First-principles data

DFT-r2SCAN gives a Ga atom (neighbours O at 1.84, 1.84, 1.90 and 1.93 Å; nearest metal In at 3.03 Å) in amorphous In-Ga-O with In:Ga = 3:1 (defect-free, quenched sample 3) (remark: not checked against measurements; a learned potential made the glass) an initial-state Ga 1s core-level binding energy shift relative to the Ga average in the defect-free film of 0.29 eV.
DFT-r2SCAN gives a Ga atom (bonded to 4 O; 3.05 Å from the defect) at interstitial H (charge +1; as a hydroxyl; nearest metals In at 2.4 Å, In at 2.6 Å, Ga at 2.9 Å, In at 3.0 Å and Ga at 3.1 Å) in a-InGaZnO<sub>4</sub> (remark: not checked against measurements; a learned potential made the glass; without the cell's charged background, about 0.2 eV higher per unit of positive charge; with the core hole its sign may differ) an initial-state Ga 1s core-level binding energy shift relative to the Ga average in the defect-free film of 0.28 eV and a Ga 1s binding energy shift in the initial-state approximation, relative to the same atom without the defect of 0.13 eV.
DFT-r2SCAN predicts that a Ga atom (bonded to 4 O; 2.41 Å from the defect) at interstitial H (charge +1; as a hydroxyl; nearest metals Zn at 2.3 Å, Ga at 2.4 Å, Ga at 2.7 Å, Zn at 2.8 Å and Zn at 3.2 Å) in amorphous In-Ga-Zn-O (In:Ga:Zn = 1:1:4) (remark: not checked against measurements; a learned potential made the glass; includes a lasting rearrangement of the glass; without the cell's charged background, about 0.2 eV higher per unit of positive charge; with the core hole its sign may differ) has an initial-state Ga 1s core-level binding energy shift relative to the Ga average in the defect-free film of 0.27 eV and a Ga 1s binding energy shift in the initial-state approximation, relative to the same atom without the defect of 0.43 eV.
DFT-r2SCAN predicts that a Ga atom (bonded to 4 O; 3.86 Å from the defect) at an O vacancy holding one H (charge -1; as H on metal; the missing O was bonded to 3 Ga; nearest metals Ga at 1.6 Å, In at 1.8 Å, Ga at 2.1 Å, Ga at 3.1 Å and Ga at 3.4 Å) in amorphous In-Ga-O with In:Ga = 1:5 (remark: not checked against measurements; a learned potential made the glass; metals trap two of the electrons, and in HSE06 such forms are almost never as stable as charge +1; without the cell's charged background, about 0.2 eV higher per unit of positive charge; with the core hole its sign may differ) has an initial-state Ga 1s core-level binding energy shift relative to the Ga average in the defect-free film of 0.35 eV and a Ga 1s binding energy shift in the initial-state approximation, relative to the same atom without the defect of 0.10 eV.
DFT-r2SCAN predicts that a Ga atom (neighbours O at 1.86, 1.89, 1.89 and 1.93 Å; H at 1.82 Å; nearest metal Zn at 2.87 Å; 1.82 Å from the defect) at an O vacancy holding two H (charge +2; as one H on metal and a hydroxyl; the missing O was bonded to 1 In and 3 Zn; nearest metals Zn at 1.7 Å, Zn at 2.2 Å, Zn at 2.2 Å, In at 2.5 Å and Zn at 3.0 Å) in amorphous In-Ga-Zn-O (In:Ga:Zn = 2:1:3) (remark: not checked against measurements; a learned potential made the glass; without the cell's charged background, about 0.2 eV higher per unit of positive charge; with the core hole its sign may differ) has an initial-state Ga 1s core-level binding energy shift relative to the Ga average in the defect-free film of 0.12 eV and a Ga 1s binding energy shift in the initial-state approximation, relative to the same atom without the defect of 0.04 eV.
DFT-r2SCAN predicts that a Ga atom (bonded to 4 O; 3.86 Å from the defect) at an O vacancy holding two H (charge +2; as one H on metal and a hydroxyl; the missing O was bonded to 2 Ga and 1 Zn; nearest metals Ga at 1.7 Å, Ga at 2.1 Å, Zn at 2.2 Å, Zn at 3.3 Å and Zn at 3.5 Å) in amorphous Ga-Zn oxide (Ga:Zn = 1:1) (remark: not checked against measurements; a learned potential made the glass; without the cell's charged background, about 0.2 eV higher per unit of positive charge; with the core hole its sign may differ) has an initial-state Ga 1s core-level binding energy shift relative to the Ga average in the defect-free film of 0.26 eV and a Ga 1s binding energy shift in the initial-state approximation, relative to the same atom without the defect of -0.09 eV.
DFT-r2SCAN gives a Ga atom (bonded to 4 O and 1 H; to 5 O without the defect; 1.85 Å from the defect) at an O vacancy holding one H (charge +1; as H on metal; the missing O was bonded to 3 Ga; nearest metals Ga at 1.8 Å, Ga at 1.8 Å, Ga at 2.6 Å, Ga at 3.1 Å and Ga at 3.4 Å) in a-Ga<sub>2</sub>O<sub>3</sub> (remark: not checked against measurements; a learned potential made the glass; without the cell's charged background, about 0.2 eV higher per unit of positive charge; with the core hole its sign may differ) an initial-state Ga 1s core-level binding energy shift relative to the Ga average in the defect-free film of 0.69 eV and a Ga 1s binding energy shift in the initial-state approximation, relative to the same atom without the defect of 0.72 eV.
DFT-r2SCAN gives a Ga atom (bonded to 4 O; 3.52 Å from the defect) at an O vacancy holding two H (charge 0; as two H on metals; the missing O was bonded to 4 Zn; nearest metals Zn at 1.7 Å, Zn at 1.8 Å, Zn at 2.8 Å, Zn at 2.9 Å and Zn at 3.7 Å) in amorphous Ga-Zn-O with Ga:Zn = 1:5 (remark: not checked against measurements; a learned potential made the glass; with the core hole its sign may differ) an initial-state Ga 1s core-level binding energy shift relative to the Ga average in the defect-free film of -0.40 eV and a Ga 1s binding energy shift in the initial-state approximation, relative to the same atom without the defect of 0.03 eV.
DFT-r2SCAN predicts that a Ga atom (bonded to 4 O; to 5 O without the defect; 2.49 Å from the defect) at an O vacancy (charge 0; the missing O was bonded to 1 In, 2 Ga and 1 Zn; nearest metals Ga at 1.6 Å, In at 1.7 Å, Ga at 2.5 Å, Zn at 2.6 Å and In at 3.8 Å) in amorphous In-Ga-Zn-O (In:Ga:Zn = 1:2:1) (remark: not checked against measurements; a learned potential made the glass; with the core hole its sign may differ) has an initial-state Ga 1s core-level binding energy shift relative to the Ga average in the defect-free film of 0.14 eV and a Ga 1s binding energy shift in the initial-state approximation, relative to the same atom without the defect of 0.03 eV.
DFT-r2SCAN gives a Ga atom (bonded to 4 O; 3.73 Å from the defect) at interstitial H (charge -1; as a hydroxyl; nearest metals Ga at 2.4 Å, Zn at 2.5 Å, Zn at 2.5 Å, Ga at 2.8 Å and In at 3.0 Å) in amorphous In-Ga-Zn oxide (In:Ga:Zn = 1:4:1) (remark: not checked against measurements; a learned potential made the glass; it may ionize in a larger cell; metals trap two of the electrons, and in HSE06 such forms are almost never as stable as charge +1; without the cell's charged background, about 0.2 eV higher per unit of positive charge; with the core hole its sign may differ) an initial-state Ga 1s core-level binding energy shift relative to the Ga average in the defect-free film of -0.04 eV and a Ga 1s binding energy shift in the initial-state approximation, relative to the same atom without the defect of -0.05 eV.
DFT-r2SCAN gives a Ga atom (with a share of the trapped electrons; neighbours O at 1.87, 1.90 and 1.91 Å; nearest metal Zn at 2.51 Å; 3.59 Å from the defect) at an O vacancy holding one H (charge -1; as H on metal; the missing O was bonded to 2 In, 1 Ga and 1 Zn; nearest metals In at 2.0 Å, In at 2.2 Å, Ga at 2.2 Å, Zn at 2.3 Å and Ga at 3.5 Å) in amorphous In-Ga-Zn oxide (In:Ga:Zn = 1:3:2) (remark: not checked against measurements; a learned potential made the glass; metals trap two of the electrons, and in HSE06 such forms are almost never as stable as charge +1; without the cell's charged background, about 0.2 eV higher per unit of positive charge; with the core hole its sign may differ) an initial-state Ga 1s core-level binding energy shift relative to the Ga average in the defect-free film of 0.62 eV and a Ga 1s binding energy shift in the initial-state approximation, relative to the same atom without the defect of 0.44 eV.
DFT-r2SCAN gives a Ga atom (bonded to 4 O; 3.81 Å from the defect) at interstitial H (charge -1; as a hydroxyl; nearest metals Ga at 2.3 Å, Zn at 2.8 Å, Ga at 3.0 Å, Ga at 3.1 Å and Ga at 3.1 Å) in amorphous Ga-Zn-O with Ga:Zn = 5:1 (remark: not checked against measurements; a learned potential made the glass; metals trap two of the electrons, and in HSE06 such forms are almost never as stable as charge +1; without the cell's charged background, about 0.2 eV higher per unit of positive charge; with the core hole its sign may differ) an initial-state Ga 1s core-level binding energy shift relative to the Ga average in the defect-free film of 0.01 eV and a Ga 1s binding energy shift in the initial-state approximation, relative to the same atom without the defect of -0.14 eV.
DFT-r2SCAN predicts that a Ga atom (neighbours O at 1.83, 1.86, 1.86 and 1.86 Å; nearest metal Zn at 2.87 Å; 2.44 Å from the defect) at interstitial H (charge +1; as a hydroxyl; nearest metals Ga at 2.4 Å, In at 2.5 Å, Zn at 2.8 Å, Ga at 2.9 Å and In at 3.4 Å) in amorphous In-Ga-Zn-O (In:Ga:Zn = 2:2:1) (remark: not checked against measurements; a learned potential made the glass; without the cell's charged background, about 0.2 eV higher per unit of positive charge; with the core hole its sign may differ) has an initial-state Ga 1s core-level binding energy shift relative to the Ga average in the defect-free film of 0.61 eV and a Ga 1s binding energy shift in the initial-state approximation, relative to the same atom without the defect of 0.61 eV.
DFT-r2SCAN predicts that a Ga atom (bonded to 5 O; 3.75 Å from the defect) at an O vacancy holding one H (charge -1; as H on metal; the missing O was bonded to 2 In and 2 Zn; nearest metals Zn at 2.0 Å, Zn at 2.1 Å, In at 2.1 Å, In at 2.3 Å and In at 3.7 Å) in amorphous In-Ga-Zn oxide (In:Ga:Zn = 5:1:6) (remark: not checked against measurements; a learned potential made the glass; metals trap two of the electrons, and in HSE06 such forms are almost never as stable as charge +1; includes a lasting rearrangement of the glass; without the cell's charged background, about 0.2 eV higher per unit of positive charge; with the core hole its sign may differ) has an initial-state Ga 1s core-level binding energy shift relative to the Ga average in the defect-free film of 0.07 eV and a Ga 1s binding energy shift in the initial-state approximation, relative to the same atom without the defect of 0.02 eV.
DFT-r2SCAN predicts that a Ga atom (bonded to 4 O; 3.46 Å from the defect) at an O vacancy (charge 0; the missing O was bonded to 2 In and 1 Ga; nearest metals In at 1.5 Å, In at 1.8 Å, Ga at 1.9 Å, Ga at 3.5 Å and In at 3.6 Å) in amorphous In-Ga-O with In:Ga = 2:1 (remark: not checked against measurements; a learned potential made the glass; with the core hole its sign may differ) has an initial-state Ga 1s core-level binding energy shift relative to the Ga average in the defect-free film of -0.18 eV and a Ga 1s binding energy shift in the initial-state approximation, relative to the same atom without the defect of -0.02 eV.
DFT-r2SCAN gives a Ga atom (bonded to 4 O; 3.25 Å from the defect) at interstitial H (charge -1; as a hydroxyl; nearest metals Zn at 2.6 Å, Zn at 2.6 Å, Zn at 2.6 Å, Zn at 2.7 Å and Zn at 2.7 Å) in amorphous Ga-Zn oxide (Ga:Zn = 2:1) (remark: not checked against measurements; a learned potential made the glass; metals trap two of the electrons, and in HSE06 such forms are almost never as stable as charge +1; includes a lasting rearrangement of the glass; without the cell's charged background, about 0.2 eV higher per unit of positive charge; with the core hole its sign may differ) an initial-state Ga 1s core-level binding energy shift relative to the Ga average in the defect-free film of -0.36 eV and a Ga 1s binding energy shift in the initial-state approximation, relative to the same atom without the defect of -0.05 eV.
DFT-r2SCAN gives a Ga atom (bonded to 4 O; 3.56 Å from the defect) at an O vacancy (charge 0; the missing O was bonded to 1 In and 2 Ga; nearest metals In at 1.4 Å, Ga at 2.0 Å, Ga at 2.5 Å, Zn at 3.5 Å and Ga at 3.5 Å) in amorphous In-Ga-Zn-O (In:Ga:Zn = 2:3:1) (remark: not checked against measurements; a learned potential made the glass; with the core hole its sign may differ) an initial-state Ga 1s core-level binding energy shift relative to the Ga average in the defect-free film of -0.16 eV and a Ga 1s binding energy shift in the initial-state approximation, relative to the same atom without the defect of 0.07 eV.
DFT-r2SCAN predicts that a Ga atom (bonded to 4 O; 3.64 Å from the defect) at an O vacancy holding two H (charge +2; as one H on metal and a hydroxyl; the missing O was bonded to 2 In and 1 Ga; nearest metals Ga at 1.9 Å, In at 2.3 Å, In at 2.3 Å, Ga at 3.6 Å and In at 3.7 Å) in amorphous In-Ga-O with In:Ga = 1:1 (remark: not checked against measurements; a learned potential made the glass; without the cell's charged background, about 0.2 eV higher per unit of positive charge; with the core hole its sign may differ) has an initial-state Ga 1s core-level binding energy shift relative to the Ga average in the defect-free film of -0.34 eV and a Ga 1s binding energy shift in the initial-state approximation, relative to the same atom without the defect of -0.11 eV.
DFT-r2SCAN gives a Ga atom (bonded to 4 O; 3.20 Å from the defect) at interstitial H (charge -1; as a hydroxyl; nearest metals Zn at 2.4 Å, Ga at 2.6 Å, Ga at 2.7 Å, Zn at 3.0 Å and Ga at 3.0 Å) in amorphous In-Ga-Zn oxide (In:Ga:Zn = 1:1:2) (remark: not checked against measurements; a learned potential made the glass; metals trap two of the electrons, and in HSE06 such forms are almost never as stable as charge +1; without the cell's charged background, about 0.2 eV higher per unit of positive charge; with the core hole its sign may differ) an initial-state Ga 1s core-level binding energy shift relative to the Ga average in the defect-free film of -0.26 eV and a Ga 1s binding energy shift in the initial-state approximation, relative to the same atom without the defect of 0.02 eV.
DFT-r2SCAN predicts that a Ga atom (neighbours O at 1.84, 1.90, 1.90, 2.03 and 2.06 Å; nearest metal In at 3.00 Å) in amorphous In-Ga-Zn-O (In:Ga:Zn = 5:1:3) (defect-free, quenched sample 3) (remark: not checked against measurements; a learned potential made the glass) has an initial-state Ga 1s core-level binding energy shift relative to the Ga average in the defect-free film of 0.24 eV.
DFT-r2SCAN predicts that a Ga atom (bonded to 5 O; 3.54 Å from the defect) at an O vacancy (charge +2; the missing O was bonded to 1 In and 2 Ga; nearest metals In at 1.9 Å, Ga at 2.0 Å, Ga at 2.1 Å, In at 3.3 Å and In at 3.4 Å) in amorphous In-Ga oxide (In:Ga = 1:2) (remark: not checked against measurements; a learned potential made the glass; includes a lasting rearrangement of the glass; without the cell's charged background, about 0.2 eV higher per unit of positive charge; with the core hole its sign may differ) has an initial-state Ga 1s core-level binding energy shift relative to the Ga average in the defect-free film of -0.29 eV and a Ga 1s binding energy shift in the initial-state approximation, relative to the same atom without the defect of 0.02 eV.
DFT-r2SCAN predicts that a Ga atom (neighbours O at 1.83, 1.86, 1.86 and 1.86 Å; nearest metal Zn at 3.02 Å) in amorphous In-Ga-Zn oxide (In:Ga:Zn = 2:1:2) (defect-free, quenched sample 2) (remark: not checked against measurements; a learned potential made the glass) has an initial-state Ga 1s core-level binding energy shift relative to the Ga average in the defect-free film of -0.02 eV.